HSE03 run on (100)-oriented Ba4AsBr5 surface (Immm), 4.9 Å slab finished: ionization energy = 3.98 eV
HSE run on (100)-oriented Ag2GeSTe2 surface (Cmc21), 6.5 Å slab finished: ionization energy = 5.66 eV
vdW-DF3-opt1 run on (010)-oriented K2SrZn2S4 surface (C2/m), 8.0 Å slab finished: ionization energy = 4.48 eV
SCAN+rVV10 run on (110)-oriented Fr2NaInF6 surface (Fm-3m), 12.7 Å slab finished: ionization energy = 7.83 eV
r²SCAN run on ordered InSe0.5S0.5, neutral Se vacancy in a sheet, 32-atom host supercell (remark: doubtful) finished: ionization energy = 5.87 eV
rev-vdW-DF2 run on ordered As2S1.5Te1.5 (Cm), 2D sheet, 2L (remark: doubtful) finished: ionization energy = 6.09 eV
vdW-DF2 run on La2PdNiSb2 (P-6m2), (11-20) surface, 6.7 Å film finished: ionization energy = 4.12 eV
HSE06@PBE run on SnGeSeTe (R3m), (11-20) surface, 4.2 Å film finished: ionization energy = 5.07 eV
r²SCAN run on (010)-oriented Ge5S2Se2Te surface (Cm), 5.9 Å slab finished: ionization energy = 4.84 eV
GGA-PBEsol run on Rb2KOCl (Cmcm), (100) surface, 4.1 Å film finished: ionization energy = 1.96 eV
r2SCAN+D4 run on Mg2Cd3Se2Te3 (I-4m2), (100) surface, 8.9 Å film finished: ionization energy = 5.86 eV
HISS run on CdGeN2, slab cut parallel to the (010) plane, ≈14-Å-thick layer, indices in the ordered crystal's lattice basis finished: ionization energy = 6.89 eV